First-principles data

According to DFT (r2SCAN), tetragonal Bi₄Sn₂Au₂Pt₄Ni₄Y₅Lu₅Sb₄ (space group #82) (temperature: 300) has a 4-phonon to total scattering rate ratio for heat-carrying modes (phonon BTE, r2SCAN, 300 K) of 3.0 % and a κ-weighted median phonon MFP (r2SCAN, BTE, 300 K) of 80.6 nm.
At the r2SCAN+rVV10 level, tetragonal ZnAgPSe₄ (space group #82) shows an enthalpy of formation of -0.33 eV per atom.
At the Boltzmann equation in r2SCAN+rVV10 level, tetragonal Al₂GeSe (space group #122) (temperature: 300, grain: 20) shows an orientation-averaged phonon thermal conductivity at room temperature from r²SCAN Boltzmann transport calculations of 24.46 W m-1 K-1, a minimum over directions of the lattice thermal conductivity κl at room temperature from r2SCAN Boltzmann transport of 23.37 W m-1 K-1, a ratio of maximum to minimum directional lattice thermal conductivity at room temperature from the Boltzmann transport equation with the r2SCAN functional of 1.07, a mean ratio of phonon line width to phonon frequency at room temperature (DFT-BTE, r2SCAN) of 0.73 %, an off-diagonal share of the lattice thermal conductivity at room temperature from r2SCAN Boltzmann transport of 1.09 % and a mean phonon thermal conductivity κph at room temperature and 20 nm grain size calculated using r2SCAN with van der Waals corrections of 4.46 W m-1 K-1.
At the Meep, on r2SCAN level, orthorhombic AlNi₂B₂ (space group #65) (gap: HSE06, wavelength: 193, period: 100, width: 30, height: 150) shows a wire grid polarizer contrast ratio at 193 nm of 27.0 dB and a TM transmittance of the wire-grid polarizer at 193 nm of 29 %.
According to hybrid DFT (HSE06), rhombohedral SnCoFeTa₂Sb (space group #160) has a calculated band gap of 1.66 eV.
According to DFT (r2SCAN), Ba9Pb16Zr8O25Se2S14 (space group I4/mmm) has an average volume per atom of 20.3 Å³/atom.
According to DFT-PBEsol, rhombohedral TaHgHS₂ (space group #160) (carriers: electrons, per-atom: 0.05) has a superconducting Tc for n-type doping of 0.05 electrons/atom of 10.5 K, a superconducting critical temperature Tc at an electron doping of 0.05 per atom (anisotropic theory) of 14.1 K, an e-ph coupling parameter at an excess electron concentration of 0.05 per atom of 1.00 and a logarithmic average phonon frequency ω_log at a doping of 0.05 electrons per atom of 13.7 meV.
At the r2SCAN+U level, rhombohedral TiFe₂MnO₆ (space group #146) shows a maximum on-site magnetic moment of 4.00 μB, a net magnetization of 0.56 T and a ferromagnetic stabilization energy relative to the lowest competing magnetic order of -136 meV per magnetic atom.
At the r2SCAN+U level, tetragonal FeF₅ (space group #87) (remark: the magnetic order is undecided) shows a maximum on-site magnetic moment of 2.75 μB, a net magnetization of 0.55 T, an abs(P(EF)) of 90 % and a ferromagnetic stabilization energy relative to the lowest competing magnetic order of 4 meV per magnetic atom.
According to DFT (r2SCAN), triclinic Au₃AgO₆ (space group #1) has a B0 of 99 GPa.
According to r2SCAN+U, LiMoO2 (space group R-3m) has a net magnetic moment μ of 0.00 μB per atom.
According to hybrid DFT (HSE06), Cs4In2BiSb3 (space group Cmcm) has a calculated band gap of 1.09 eV.
According to DFT (r2SCAN), orthorhombic KSb (space group #62) has a D_calc of 3.47 g/cc, an E_compound − E_competing phases of 46 meV atom⁻¹, a cohesive energy per atom of 2.23 eV per atom and a DOS at EF of 0.13 per eV per atom. Experimentally, KSb (P21/c) has a density of 3.52 g/cm³ (X-ray).
According to DFT (r2SCAN), orthorhombic Al₂SiO₅ (space group #36) has a net magnetic moment μ of 0.00 μB per atom.
According to DFT (r2SCAN), monoclinic PdLi₄ (space group #12) has an average volume per atom of 16.4 Å³/atom.
At the hybrid DFT (HSE06) level, cubic BiPt₂Sc₂Sb (space group #216) shows a net magnetic moment μ of 0.00 μB per atom.
According to DFT (r2SCAN), orthorhombic RbNaAl₂C₄N₈ (space group #18) has an a-axis lattice thermal conductivity at room temperature (r2SCAN, phonon BTE) of 2.05 W m-1 K-1, a lattice thermal conductivity along the b axis at room temperature (BTE, r2SCAN) of 2.31 W m-1 K-1, a c-axis κ_lat at room temperature from first-principles Boltzmann transport (r²SCAN) of 1.54 W m-1 K-1, a κ-weighted median phonon MFP (r2SCAN, BTE, 300 K) of 5.0 nm, a lattice contribution to the thermal conductivity at room temperature (directional average, single isotope per element, r2SCAN + BTE) of 1.98 W m-1 K-1 and a 4-phonon to total scattering rate ratio for heat-carrying modes (phonon BTE, r2SCAN, 300 K) of 23.3 %.
According to r2SCAN+U+rVV10, the (201) surface of monoclinic strontium nickelate (space group #12) (spin polarization neglected) (remark: may be polar) has a γ_surf of 1.48 J m-2.
At the DFT (r2SCAN) level, the (100) surface of monoclinic Be₂Hf₃C₄ (space group #15) shows a γ_surf of 1.59 J m-2.
According to r2SCAN+rVV10, Nb2Fe2SnTe (space group P-4m2) has a calculated band gap of 0.64 eV.
At the r2SCAN+rVV10 level, the (001) surface of tetragonal PtBa₄P₂ (space group #122) shows a γ_surf of 0.72 J m-2.
According to r2SCAN+rVV10, Cs5SnP3 (space group P21/c) has a D_calc of 4.36 g/cc and a cohesive energy per atom of 2.51 eV per atom.
At the r2SCAN+U level, TlCo4NbO7 (space group P63mc) shows a calculated band gap of 2.32 eV.
According to DFT (r2SCAN), the (113) surface of Ni2V8O15 (space group C2/c) has an E_vac − EF of 4.11 eV.
At the DFT (r2SCAN) level, Co8Pt (space group I4/mmm) shows a maximum on-site magnetic moment of 2.01 μB, a net magnetization of 1.75 T, an abs(P(EF)) of 62 % and a ferromagnetic stabilization energy relative to the lowest competing magnetic order of 213 meV per magnetic atom.
At the r2SCAN, with independent particles level, MnOs3Al2 (space group P-3m1) (gap: HSE06) shows a thickness for OD 3 at 193 nm of 59 nm, a Re(ñ) of the film at 193 nm of 1.60 and a film extinction coefficient at 193 nm of 1.83.
According to Boltzmann equation in r2SCAN+rVV10, osarsite (OsAsS) (space group #14) (temperature: 800) has an orientation-averaged phonon thermal conductivity at 800 K from r²SCAN Boltzmann transport calculations of 13.63 W m-1 K-1, a minimum over directions of the lattice thermal conductivity κl at 800 K from r2SCAN Boltzmann transport of 12.36 W m-1 K-1, a ratio of maximum to minimum directional lattice thermal conductivity at 800 K from the Boltzmann transport equation with the r2SCAN functional of 1.26, a mean ratio of phonon line width to phonon frequency at 800 K (DFT-BTE, r2SCAN) of 0.94 % and an off-diagonal share of the lattice thermal conductivity at 800 K from r2SCAN Boltzmann transport of 1.46 %.
According to DFT (r2SCAN), orthorhombic PtLaSi₂ (space group #63) has a net magnetic moment μ of 0.00 μB per atom.
At the DD-r2SCANH with spin-orbit coupling level, hexagonal GaSiAsSe (space group #187) shows a calculated band gap of 1.21 eV.
According to Meep, on r2SCAN, Co9Al7 (space group Pm-3m) has a wire grid polarizer contrast ratio at 248 nm of 40.6 dB and a TM transmittance of the wire-grid polarizer at 248 nm of 43 %.
According to r2SCAN+U, orthorhombic V₃NbO₈ (space group #71) has a B0 of 240 GPa.
According to hybrid DFT (HSE06), Ga3Al5O12 (space group R-3) (no spin) has a calculated Eg (direct) of 6.07 eV and a D_calc of 5.00 g/cc.